WC predicts that IrNi in I41/amd has a density of states within about 0.2 eV of the Fermi level of 1.107 states/eV per atom and a mean Fermi velocity of 3.440 10⁵ m/s.
r2SCAN gives BaPdCuSb$_2$(100) surface in No. 129 (film 7.0 angstroms in thickness) a density of states within about 0.2 eV of the Fermi level of 0.708 states/eV per atom.
r²SCAN+SOC predicts that Ta$_3$Mo$_2$(110) surface in No. 139 (film 6.8 angstroms in thickness) has a density of states within about 0.2 eV of the Fermi level of 0.852 states/eV per atom.
r2SCAN predicts that YFe$_4$Sn$_6$(001) surface in No. 121 (film 9.4 angstroms in thickness) has a density of states within about 0.2 eV of the Fermi level of 0.523 states/eV per atom, a spin polarisation near the Fermi level of -8.25 % and a largest spin moment on one atom of 2.799 μB.